First-principles data

1. Fe₅Co₆Si (iron cobalt silicide) (Immm): r²SCAN mean atomic volume 11.3 Å^3/atom